First-principles data

m-hafnium(IV) oxide, Cu_i-Lu_Hf associate, charge +1, spin 1/2, about C1 symmetry, nucleus: Lu with 7 O at 2.14 to 2.32 Å, part of the defect, 2.99 Å from the atom with the most spin
functional: PBEsol on HSE06 geometries
net spin on the atom (in its Voronoi cell): -0.001 electrons

4H-SiC (space group P63mc), P on Si's site next to Ti on Si's site, 4H polytype, charge 0, spin 1/2, on the quasi-cubic site of Si and the quasi-cubic site of Si, about C1 symmetry, nucleus: Si with 4 C at 1.85 to 1.91 Å, 3.17 Å from the atom with the most spin
functional: HSE06
net spin on the atom (in its Voronoi cell): 0.011 electrons
net s spin on the atom (in its PAW sphere): 0.003 electrons
net p spin on the atom (in its PAW sphere): 0.003 electrons
net d spin on the atom (in its PAW sphere): 0.001 electrons